DFT results

Calculations on electrons as charge carriers in defect chalcopyrite Al2ZnTe4 with r2SCAN+SOC yield a highest power factor over relaxation time (with a coefficient of at least 100 microvolt per K, 300 K) of 8.8 ×10¹⁰ W/(m K² s) and a highest power factor over relaxation time (with a coefficient of at least 100 microvolt per K, 600 K) of 37 ×10¹⁰ W/(m K² s).

Calculations on rock salt AgCl with DFT-r2SCAN yield an energy of formation of -0.64 eV/atom. As measured, it has a formation enthalpy of -127 kJ/mol (cubic, 298 K).

With DFT-r2SCAN, we obtain for AlHf2 in I4/mcm a highest phonon energy of 52 meV.

With DFT-r2SCAN, we obtain for Zr2Ca3O7 in Cmcm an energy above hull of 61 meV/atom, a cohesive energy of 6.60 eV/atom and a density of 4.20 g/cm³.